Simulation summary

rev-vdW-DF2 on r2SCAN+rVV10 geometries run on TiSi2O6 with an amorphous structure, one He atom (remark: not checked against measurements; a learned potential made the glass; in some cells counted from a lower form of the glass) finished: median percolation barrier for diffusion through 5 glass cells, each measured from its deepest site = 0.37 eV